DFT results

Within DFT-r2SCAN, an O atom (bonded to 2 In, 1 Ga and 1 Zn; to 1 In, 1 Ga and 1 Zn without the defect; 3.89 Å from the defect) at an O vacancy (charge +2; the missing O was bonded to 2 Ga and 1 Zn; nearest metals Ga at 2.1 Å, Zn at 2.2 Å, Ga at 2.6 Å, Zn at 3.0 Å and In at 3.2 Å) in am-InGaZnO4 (remark: not checked against measurements; a learned potential made the glass; without the cell's charged background, about 0.2 eV higher per unit of positive charge; with the core hole its sign may differ) is found to have an initial-state O 1s core-level binding energy shift relative to the O average in the defect-free film of -0.01 eV and a change in the atom's initial-state O 1s binding energy on introducing the defect of 0.78 eV.